First-principles data

Compound	Space group	System	Functional	Remark	Result
neutral pyridine loss from gaseous Ni(CO)₃(py) upon electron attachment to give Ni(CO)₃⁻	-	py: pyridine	B2GP-PLYP-D3(BJ)//ωB97X-D3(BJ)	not checked against measurements; the double hybrid and the other functionals disagree; spin-contaminated	0 K thermochemical threshold energy 0.38 eV
C diffusion along the Σ5 (001) twist grain boundary in fcc Rh	-	-	PBEsol	the same calculation in r2SCAN missed its lab check	segregation energy, E_seg, with respect to the most stable bulk site in Rh (negative for attraction) -0.63 eV
reaction Mo(CH2CHCH2)Cp(CO)2(g) + 5/2 N2H4(g) → Mo(s) + CH2CCH2(g) + 5 HCN(g) + 2 CO(g) + 11/2 H2(g)	-	-	ωB97M(2) with measured sublimation enthalpies	the same calculation in ωB97M-V missed its lab check	reaction enthalpy ΔH at T = 298 K 6.05 eV
gaseous Ge(O)H	-	name: hydridooxogermanium	B2GP-PLYP-D3(BJ)//ωB97X-D3(BJ)	not checked against measurements	IE_v 10.06 eV; adiabatic IE with rearrangement upon ionization 5.52 eV; vertical electron affinity EA_v 2.07 eV; AEA 2.27 eV; vertical detachment energy of the anion 2.48 eV
single Hf atom on suspended monolayer h-BN with a six-atom nanopore (one ring missing)	-	-	r2SCAN+rVV10	this method missed its lab check	E_b at the lowest-energy site, relative to the free atom (positive = bound) 8.46 eV; energy of the Hf atom at its global minimum site, bulk Hf as reference -1.77 eV; most favorable site energy, adatom on the perfect sheet as reference -7.59 eV
gas-phase dissociative electron attachment e⁻ + PGMEA → CH3OCH2CH(CH3)OCO⁻ + CH3	-	parent molecule: 1-methoxy-2-propyl acetate	ωB97M-V//ωB97X-D3(BJ)	not checked against measurements	0 K thermochemical threshold energy 2.52 eV
the reaction Pt(MeCp)(CH3)3(g) + SiH3N(CH3)2(g) → PtSi(s) + cyclo[C(CH2)CHCHCHCH](g) + CH3NCH2(g) + 3/2 C2H4(g) + 4 H2(g)	-	-	CCSD(T) with measured sublimation enthalpies and rev-vdW-DF2's formation energy of the solid	-	reaction enthalpy ΔH at T = 298 K 0.88 eV
a-In-Zn-O (In:Zn = 1:5) containing an H_i defect	-	charge +1, hydroxyl O bonded to Zn at 1.98, 2.00 and 2.13 Å, next O at 2.65 Å from H	r²SCAN	a learned potential made the glass; this method's wavenumbers just missed their lab check	O-H stretching mode frequency (harmonic) 3705 1/cm; r(O–H) 0.968 angstrom; QTAIM charge of H 0.57 e
Ce-doped InGaZnO₄ (R3m, 25% of In sites substituted, 3.1×10²¹ cm⁻³)	-	crystal with Ga and Zn in separate layers, periodic array of neutral dopants, at the undoped r2SCAN lattice, site symmetry 3m	r²SCAN	not checked against measurements	mean NN distance d_NN of Ce 2.319 angstrom; off-site displacement of the cerium atom 0.04 angstrom; total magnetization per dopant atom 0.80 Bohr magnetons; average bond length of the replaced host atom before doping 2.188 angstrom
free-standing HfO₂ slab (parent phase: tetragonal P42/nmc, orientation: (001), cation layers: 6)	-	clean surfaces, relaxed under symmetry constraints at biaxial strain ε = +3%, indices of the 3.6 × 3.6 × 5.2 Å bulk cell	LDA on r2SCAN+rVV10 geometries	not checked against measurements	parent-crystal energy at the film's strain, referenced to the bulk monoclinic P21/c phase at zero strain 277.2 meV per cation
2H-AlN	-	complex of interstitial H and interstitial H (Hᵢ–Hᵢ), charge -1, spin 1/2, about C3v symmetry, nucleus: H with 3 Al at 2.00 to 2.01 Å, 3 N at 2.14 Å and 1 H at 2.22 Å, part of the defect and with the most spin	r2SCAN on HSE06 geometries	this charge is never the stable one	¹H isotropic hyperfine coupling constant 1082 MHz; ¹H dipolar hyperfine coupling T (A∥ = a_iso + 2T) 1.65 MHz; local spin population from Voronoi analysis 0.489 electrons
hydroxylated α-Al₂O₃(0001) (15.3 bridging OH/nm²)	-	band of the O-H stretch of OH bonded to two Al (the higher in wavenumber of 2 such; 2 modes per cell) at the reacting site before the step O-H* + HfCl4 → O-HfCl3* + HCl, 1.4 nm² surface cell	rev-vdW-DF2	not checked against measurements	out-of-plane IR intensity per cell 20 km/mol
aqueous equilibrium [WO3(OH)]⁻ + C2H5NO2 ⇌ [WO2(C2H4NO2)(OH)2]⁻	-	ligand, in any protonation state: glycinate	r2SCAN-D4/SMD//B3LYP-D4 with 12 explicit outer waters	not checked against measurements, and ωB97M-V/SMD's mean absolute error on binding constants is 1.8 log units	logarithmic equilibrium constant log K at 25 °C 2.2
H at the Σ13 (431)[-111] STGB in fcc Cu	-	substituting for Cu in the grain-boundary plane, one solute per 0.98 nm² of GB area	r²SCAN	this method missed its lab check	segregation energy with respect to the interstitial solute in bulk Cu (negative if bound) -0.20 eV
encounter complex for gas-phase conversion of InCl₃ and SiH₂Cl₂ into InHCl₂ and SiHCl₃ by ligand exchange	-	multiplicity: singlet	ωB97X-D3(BJ)	-	S − ΣS(free reactants) at 298 K, 1 bar -143.9 J/(mol K); length of the extra indium-chlorine bond connecting the two reaction partners 2.69 angstrom; In–Cl Mayer BO (additional inter-reactant bond) 0.29; total Hirshfeld charge of the reactant 1 fragment -0.20 e
R3m phase of InGaZnO₄ with hafnium impurities occupying 6.25% of the indium lattice sites (7.7×10²⁰ per cm³)	-	crystal with Ga and Zn in separate layers, periodic array of neutral dopants, at the undoped r2SCAN lattice, site symmetry 3m, no spin-orbit coupling	LAK on r2SCAN geometries	the same calculation in HSE06 missed its lab check; another form is close in energy, and other methods may prefer it	computed E_g(doped) − E_g(undoped), taken between host-like band edges 0.024 eV
amorphous In-Ga-Zn oxide (In:Ga:Zn = 2:3:1)	-	Ga atom (bonded to 4 O at 1.81 to 1.91 Å), defect-free, quenched sample 1	r2SCAN with semicore states	such values missed their lab check; a learned potential made the glass; the sign means little, as η is near 1	⁷¹Ga quadrupolar coupling constant C_Q -10.5 MHz
α-PbO₂ phase of TiO₂ with 1 Ca substituting for Ti and 2 F for O per 16-formula-unit cell	-	stress-free C2 structure, lowest-energy arrangement identified	HSE06 on r2SCAN+rVV10 geometries	not checked against measurements; the α-PbO2-type cell's phonons weren't tested	computed electronic band gap 4.31 eV
monoclinic HfO₂, space group P21/c, doped with aluminum (6.25% of cation sites) and containing 1.56% compensating oxygen vacancies	-	unstressed, disorder represented by a single Hf₃₀Al₂O₆₃ quasirandom cell	LDA	-	ε_r^S (static, mean) 17.2; lowest principal static dielectric constant at constant strain 14.4; median principal value of the static relative permittivity tensor, constant strain 17.7; largest principal static dielectric constant at fixed strain 19.4
single F-for-O substitution in amorphous-phase InGaZnO₄	-	O site coordinated by one Zn (1.97 Å), one Ga (2.01 Å) and two In (2.11, 2.54 Å) in the pristine host	r²SCAN	a learned potential made the glass; not checked against measurements; one site in one model	reaction energy for filling the oxygen vacancy with ½F₂ (charge state 0 → +1, Fermi level at the CBM, negative if favorable) -4.93 eV; reaction energy for filling the oxygen vacancy with ½F₂ (charge state +2 → +1, Fermi level at the CBM, negative if favorable) -4.92 eV
non-crystalline SiO₂ with 4.1 surface OH groups per square nanometer	-	reaction Ru(PhEt)(Et-chd) → Ru(PhEt)* + Et-chd (Ru(PhEt)(Et-chd) = (1-ethyl-1,4-cyclohexadiene)(ethylbenzene)ruthenium) at a full inhibitor layer of butylphosphonic acid (bound by BuPO3H2 + OH* → PC4H10O3* + H2O; 3.4 per nm²), lateral cell area 1.45 nm², under 10 Pa of gas	transition-state theory on r2SCAN+rVV10	not checked against measurements; from a constrained structure, not a true saddle; one patch of a glass that a learned potential made; the constraint may raise the top; the slab has a lower form; the true top may be higher; with estimated vibrations	log10 of the forward prefactor in s⁻¹ at 250 °C, with the adsorbed state as the initial state 13.1; log10 of the rate constant from the adsorbed state in s⁻¹ at 250 °C -27.3
anatase TiO₂:La (4 La replacing Ti, 2 O vacancies, 8-formula-unit cell)	-	energetically most favorable arrangement found, stress-free cell (P21/c), referred to ideal anatase axes with a ≤ b, mechanically clamped single-domain response at 0 K	PBEsol	the same calculation in r2SCAN+rVV10 missed its lab check; the anatase cell is probably only metastable; the anatase cell is partly reconstructed	secant permittivity along b between ±1 MV/cm 15.1; induced dielectric polarization P_ind (E ∥ b, 1 MV/cm) 1.25 μC/cm2; charged energy density for a b-axis field of 1 MV/cm 0.63 J/cm³
B₄C	No. 8	interstitial Al (Alᵢ)	G₀W₀@r2SCAN + r2SCAN relaxation energies	a lower state may be missing; an unsure finite-size correction; a charge may not be stable; the host's gap may be too narrow; not converged with the cell's size; not checked against measurements	(+3/+2) CTL above the VBM 1.53 eV
hydroxylated monoclinic ZrO2(-111), with 4.5 bridging OH per nm², carrying the product of O-H* + Ru(EtCp)2 → O-Ru(EtCp)* + EtCpH	-	reaction Ru(EtCp)* + H2 → RuH* + EtCpH, surface cell area 1.33 nm²	r2SCAN+rVV10	the precursor's own reaction is doubtful	Bader atomic charge of the Ru atom taking part in the reaction, at the transition state 0.90 e